Simulation summary

At the r²SCAN on HSE06 geometries level, a nitrogen monovacancy next to a carbon substitutional on boron in h-BN (P63/mmc) (at the measured lattice, charge +1, spin 1/2, about C2v symmetry, nucleus: B with 3 N at 1.44 to 1.45 Å, 5.16 Å from the atom with the most spin, mean of 2 alike) (remark: in a test radical the isotropic part was over 25% off the all-electron value) shows a ¹¹B Fermi contact term A_iso of 8.40 MHz and an A_dip(¹¹B) (A∥ = A_iso + 2A_dip) of 1.05 MHz.